cyclo[C(CH2CH3)(SiH2)CHCHCHCH] adsorbed on Si-terminated CoSi2(111) was studied in RPBE//rev-vdW-DF2 (remark: the same calculation in rev-vdW-DF2 missed its lab check), where its formation energy taking CH<sub>4</sub>(g), SiH<sub>4</sub>(g) and H<sub>2</sub>(g) as reference states equals 8.42 eV.
gaseous CF3CH2OCF2CHF2 (name: 1,1,2,2-tetrafluoroethyl 2,2,2-trifluoroethyl ether) was studied in ωB97X-D3(BJ), where its E<sub>ZPE</sub> equals 2.295 eV.
Within harmonic transition-state theory on rev-vdW-DF2, the surface reaction AlH<sub>2</sub>F* → AlHF* + H* on the Al-terminated γ-TiAl(110) surface (remark: this method missed its lab check on barriers) is found to have a log10 of the backward rate constant in site⁻¹ s⁻¹ at 300 °C and unit coverages of 9.0 and a log10 of the reactive sticking coefficient at 300 °C of 0.0.
Within r2SCAN, Sc substituting for Al at the asymmetric 35.4° grain boundary (1 -4 1)/(-11 -4 5) (Σ27) in L12 Al3Sc (lowest-energy configuration found, 1.88 antisites/nm²) (remark: not checked against measurements) is found to have a segregation energy averaged over the antisite atoms (from a substitutional site in bulk Al<sub>3</sub>Sc, negative = favourable) of -1.43 eV.
An In atom (bonded to 5 O; to 6 O without the defect; 3.09 Å from the defect) at interstitial H (charge +1; as a hydroxyl; nearest metals Ga at 2.4 Å, Zn at 2.7 Å, Zn at 2.8 Å, Zn at 2.9 Å and Ga at 3.0 Å) in non-crystalline In–Ga–Zn oxide with [In]:[Ga]:[Zn] = 3:1:1 was studied in r2SCAN (remark: such values missed their lab check, which had only other elements; a learned potential made the glass), where its C_Q (e²qQ/h) of ¹¹⁵In equals -415 MHz and its EFG asymmetry parameter η equals 0.56.
polar orthorhombic (Pca21) Hf<sub>0.5</sub>Zr<sub>0.5</sub>O<sub>2</sub> with Nd on 18.8% of the cation sites and compensating vacancies on 4.69% of the O sites (no applied stress, random alloy modelled by one Hf<sub>13</sub>Zr<sub>13</sub>Nd<sub>6</sub>O<sub>61</sub> SQS, single-domain, axis convention: 1 the longest axis, 3 parallel to P on the fluorite-referenced branch) was studied in r2SCAN+rVV10 (remark: not checked against measurements; the polar phase is strongly distorted), where its piezoelectric charge constant d33 equals 0.1 pm/V, its piezoelectric charge constant d31 equals 2.4 pm/V, its piezoelectric charge constant d32 equals -1.6 pm/V, its piezoelectric charge constant d15 equals 4.4 pm/V, its piezoelectric charge constant d24 equals 11.2 pm/V and its film piezoelectric modulus d33,f under substrate clamping, along c equals 0.20 pm/V.
Within r2SCAN+rVV10, adsorbed HfBr<sub>4</sub> on the hydroxylated (-111) surface of monoclinic ZrO<sub>2</sub>, with 4.5 bridging OH groups per nm² (non-dissociative adsorption, θ = 0.75 nm⁻²) (remark: a bond of the surface opens) is found to have a length of the shortest adsorbate-to-surface Br-Zr bond of 2.99 Å, a length of the shortest adsorbate-to-surface Hf-O bond of 2.08 Å, a shortest H-bond distance r(H···Br), surface O-H donor of 2.21 Å and a largest Br-Hf bond length change, adsorbed minus free molecule of 0.248 Å.
An O atom (bonded to 1 In and 3 Zn at 1.91 to 2.24 Å) in amorphous In-Zn-O with In:Zn = 1:3 (melt-quench model no. 3, without defects) was studied in LAK on r2SCAN geometries (remark: such values missed their lab check; a learned potential made the glass), where its ¹⁷O quadrupole coupling C_Q (eQV_zz/h) equals 2.04 MHz.
A surface Si atom (bonded to 2 Si, and to 2 O of the adsorbate; 0.5 Å above the adsorbate-free surface's top heavy atom) beside intact adsorbed RuO4 on H/Si(111) (1 ML, one H on each top Si) (coverage 0.87 × 10¹⁴ cm⁻²) was studied in r2SCAN+rVV10 (remark: at best metastable, as a reacted form is lower; a bond of the surface opens), where its length of the Si–Si bond equals 2.35 Å, its shortest Si–O_ads bond distance equals 1.70 Å and its longest Si–O(ads) bond length equals 1.71 Å.
Within B3LYP-D4/C-PCM, the first intermediate in the aqueous cleavage of the Si-O bond of Si(OH)3-OSiH3 (a cluster model of SiO2) by NH2OH (by its O) (3 further explicit waters, etchant at 1 mol/L, associative path; at this point: adduct) is found to have an interatomic distance r(Si-O) for the bond to the departing group of 1.723 Å.
solid Ga2(tBu)4(CH5N2)2 (CH5N2 has SMILES CN[NH-]) (molecular solid, space group: P21/c, formula units per primitive cell: 4) was studied in rev-vdW-DF2, where its calculated density equals 1.318 g/cm3 and its unit-cell length along the unique axis equals 12.313 Å.
gaseous AsH(SiH3) (name: hydrido(silyl)arsenic) was studied in ωB97M-V without VV10//ωB97X-D3(BJ), where its electric dipole moment equals 0.22 D.
Within r2SCAN-D4/SMD//B3LYP-D4, Si–Si bond breaking by F⁻ attack on Si(OH)<sub>2</sub>F-SiH<sub>3</sub> in water (cluster model for Si) (associative pathway, 3 additional explicit waters, etchant concentration 1 mol/L) (remark: this method missed its lab check) is found to have a relative Gibbs energy of the pre-reactive complex (25 °C, separated reactants as zero) of 4.1 kJ/mol, a Gibbs free energy change at 25 °C from the separated reactants to transition state 1 (Si-F bond-forming step) of 14.3 kJ/mol, a free energy of intermediate 1 (adduct) at 25 °C with respect to the separated reactants of -3.5 kJ/mol, a G<sub>rel</sub> of the second TS (Si–Si bond rupture, 25 °C, zero at the isolated reactants) of 47.6 kJ/mol, a relative free energy of the bond-cleaved second intermediate bearing a new group on its center (25 °C, sum of isolated reactants set to zero) of 16.2 kJ/mol and a Gibbs free energy of the product complex relative to the separated reactants at 25 °C of -109.4 kJ/mol.
zb-Ga<sub>0.75</sub>Sc<sub>0.25</sub>N:In with In on 8.33% of cation sites (stress-free, Ga<sub>32</sub>Sc<sub>12</sub>In<sub>4</sub>N<sub>48</sub> SQS supercell, one configuration) was studied in r2SCAN+rVV10, where its mean atomic charge of Ga from Bader analysis equals 1.63 e, its mean atomic charge of Sc from Bader analysis equals 1.88 e, its mean atomic charge of In from Bader analysis equals 1.52 e and its mean atomic charge of N from Bader analysis equals -1.68 e.
The reaction HF(g) → F(surface) + 1/2 H2(g) on (010) face of orthorhombic NiSi (Pnma, b shortest), initially bare, with fluorine adsorbed at an areal density of 7.1 atoms nm⁻² (1.13 nm² supercell) was studied in r2SCAN+rVV10 (remark: not checked against measurements; a rebuilt layer, which a real surface needn't reach; the starting surface has a lower form), where its mean energy change of the reaction on going from zero to this coverage equals -1.69 eV.
Within HSE06, N_O in amorphous In-Zn oxide (In:Zn = 2:1) (on a threefold O site with In neighbors at 2.05, 2.11 and 2.13 Å in the pristine host, Fermi energy at the conduction band edge, with respect to ½N<sub>2</sub> and ½O<sub>2</sub>) (remark: a learned potential made the glass; not checked against measurements, and a related check on crystals missed; one site in one model) is found to have an E<sub>form</sub>, charge state +1 of 5.12 eV and an E<sub>form</sub>, charge state -1 of 4.13 eV.